First-principles data

MgZnCd5Te7 (Cm); HSE06 hybrid DFT; theoretical energy gap 1.8 eV